Mg8 Pt6 Sc1 (R3̄), (101̄1) surface, 12.3 Å film
functional: r²SCAN
theoretical band gap: 0.00 eV

Cl1 Cs1 H1 O1 Rb1 (Cm), (010) surface, 12.9 Å film
functional: PBEsol
theoretical band gap: 2.30 eV

Sc3 Y4 (I4/mmm), (110) surface, 12.1 Å film
functional: r²SCAN
theoretical band gap: 0.00 eV

Sc5SiS4 (I4/m), (110) surface, 5.8 Å film
functional: MS-B86bl
theoretical band gap: 0.00 eV

Ge1 Sc3 Te2 (Fddd), (001) surface, 6.0 Å film
functional: HSE06
theoretical band gap: 0.00 eV

monoclinic Ag₂CO₃
functional: r²SCAN
theoretical band gap: 0.80 eV
observed: band gap = 2.5 eV (monoclinic)

Al4 In2 Se1 Te5 (Cm)
functional: HSE06+D3
theoretical band gap: 2.12 eV

CdHgZn3S5 (Pm)
functional: LDA
theoretical band gap: 0.80 eV

Rh2 Ti1, (010) slab, about 8 Å thick
functional: HSE06
theoretical band gap: 0.00 eV

Pt1 Si2 Zr2 (Immm), (100) surface, 5.7 Å film
functional: PBEsol
theoretical band gap: 0.00 eV

Ag6 Au7 (R3̄m)
functional: MVS
theoretical band gap: 0.00 eV

Cs3TcO4 (I-42m)
functional: TPSSh
theoretical band gap: 1.73 eV